First-principles data

PtNb2Ti in Ama2
functional: LDA
formation energy: -0.6 eV per atom

Nb2MoAl in Ama2
functional: r²SCAN+SOC
density of electronic states g(E) within roughly 0.2 eV on either side of the Fermi level: 1.184 states/eV per atom

Cs2Rb2OAt2 in I4/mmm
functional: HSE06
remark: without LO-TO splitting
top zone-centre optical mode: 247 cm⁻¹

CaCs2BrClI2 in Immm
functional: PBEsol
theoretical E_g: 4.2 eV

CaIn3Pd4 in Im-3m
functional: PBEsol
formation energy: -0.6 eV per atom

Sc2CuPd in Fm-3m
functional: AM05
frequency of the lowest Γ-point optical mode (negative values denote imaginary frequencies): 91.06 cm⁻¹

Mo3Ti in P4/nmm
functional: r²SCAN
D_calc: 8.902 g/cm^3
mean nearest-neighbour (NN) spacing: 2.694 Å
a-axis length: 3.142 Å
c-axis length: 12.69 Å
average nearest-neighbor distance at the 8-coordinate Ti site: 2.765 Å

NaAg2Cl3 in I4/mmm
functional: PBEsol
B_0: 45 GPa

omega-Ti
functional: MACE-MPA-0 (machine-learned potential)
frequency of the lowest Γ-point optical mode (negative values denote imaginary frequencies): 86.34 cm⁻¹

ordered Mg0.5Zn0.5Pt in P4/mmm
functional: r²SCAN
density of electronic states g(E) within roughly 0.2 eV on either side of the Fermi level: 0.226 states/eV per atom
direction-averaged ω_p: 6.597 eV
in-plane Drude plasma frequency: 6.056 eV
c-axis Drude plasma frequency: 7.563 eV
ρ × λ (directional average): 12.37 10⁻¹⁶ Ω m²
ab-plane ρ × λ: 14.24 10⁻¹⁶ Ω m²

Rb2PoBr6 in I4/m
functional: LDA
cell volume per atom: 33 Å3/atom

Hf3Si2 in P4/mbm, (110) in-plane biaxial strain of -3%, no out-of-plane cell relaxation
functional: r²SCAN
theoretical E_g: 0.0 eV

Pt2Ru4WTa in C2/m
functional: PET-MAD-S 1.6 (machine-learned potential)
cell volume per atom: 15 Å3/atom

IrRu in C2/m
functional: r²SCAN
density of electronic states g(E) within roughly 0.4 eV on either side of the Fermi level: 0.924 states/eV per atom
highest Gamma-point phonon wavenumber of the calculated cell: 235.9 cm⁻¹
ΔH_mix from the P63/mmc end members Ru and Ir: -84.60 meV per atom

MnV2Ta in Immm
functional: HSE06
transverse sound velocity v_t of the polycrystalline aggregate: 3.158 km/s
Debye temperature derived from elastic moduli: 440.1 K

ordered LiGaSe1.5Te0.5 in C2, ε_biax = +2% in the (010) plane
functional: r²SCAN
frequency of the lowest Γ-point optical mode (negative values denote imaginary frequencies): 67.52 cm⁻¹
relative permittivity ε_r (electronic contribution, averaged over directions): 5.739
static refractive index n(0) averaged over directions: 2.396

NiGe2 in Fm-3m
functional: SevenNet-0 (machine-learned potential)
frequency of the lowest Γ-point optical mode (negative values denote imaginary frequencies): 137.4 cm⁻¹

CuPS3 in P42/mnm, under 4 GPa
functional: PBEsol
frequency of the lowest Γ-point optical mode (negative values denote imaginary frequencies): 42.71 cm⁻¹

V10InGa in C2/m
functional: MACE-MPA-0 (machine-learned potential)
cell volume per atom: 14 Å3/atom

rock-salt SrO in Fm-3m, at 16 GPa
functional: HSE06@PBE
theoretical minimum direct band gap: 4.893 eV
observed: SrO (NaCl structure, Fm-3m) at ambient pressure: smallest direct gap 5.79 eV (2 K, at X)

ZnCo3Ca2 in R-3m
functional: MACE-MPA-0 (machine-learned potential)
remark: without LO-TO splitting
top zone-centre optical mode: 201 cm⁻¹

Pb2Tl2S3 in C2/m, ε_biax = +2% in the (001) plane
functional: r²SCAN+rVV10+SOC
cell volume per atom: 28 Å3/atom

ThSrCl6 in R-3, +0.75% [11-20]/[0001] shear strain
functional: r²SCAN+D4
remark: without LO-TO splitting
top zone-centre optical mode: 304 cm⁻¹

Cu3Mg2As in R-3m
functional: r²SCAN
frequency of the lowest Γ-point optical mode (negative values denote imaginary frequencies): 87.59 cm⁻¹